{"formula": "Sm2O3", "sg": "P-3m1", "xc": "DFT-r2SCAN", "electron occupation of the 5d subshell per samarium atom": 1.3, "barycentre of the filled part of the Sm 5d band referenced to the valence band edge Ev [eV]": -2.17, "electron occupation of the 2p subshell per oxygen atom": 4.9, "barycentre of the filled part of the O 2p band referenced to the valence band edge Ev [eV]": -1.51}
{"formula": "K4RaCl6", "sg": "#63", "xc": "r²SCAN+rVV10", "shortest K–Cl distance [Å]": 2.97, "shortest Ra–Cl distance [Å]": 3.11}
{"formula": "InSn", "sg": "#11", "xc": "DFT-r2SCAN", "D(EF) [per eV per atom]": 0.48}
{"formula": "LaMgIr2Ga2", "sg": "#164", "xc": "DFT-r2SCAN", "R(450 nm) [%]": 57, "R(550 nm) [%]": 55, "R(633 nm) [%]": 55, "R(650 nm) [%]": 55}
{"formula": "Cu(H3PO4)2(H2PO4)2", "sg": "#2", "xc": "r²SCAN+rVV10", "energy above the hull (EAH) [meV per atom]": 0.0, "cohesive energy [eV/atom]": 4.47, "D_calc [g/cm^3]": 2.64}
{"formula": "V2W3Mo4", "sg": "#164", "xc": "DFT-r2SCAN", "B0 [GPa]": 273}
{"formula": "PbFeIO6", "sg": "#149", "xc": "r²SCAN shifted to the HSE06 gap", "refractive index extrapolated to infinite wavelength": 2.07, "high-frequency dielectric constant ε∞": 4.27, "n(589 nm)": 2.14, "optical birefringence (λ → ∞)": 0.042, "double refraction for 589 nm light": 0.046, "νd": 17}
{"formula": "MnRh4Zn2Sn", "sg": "#123", "xc": "DFT-r2SCAN", "product of resistivity and electron mean free path along the least favourable axis [×10⁻¹⁶ Ω m²]": 15.6}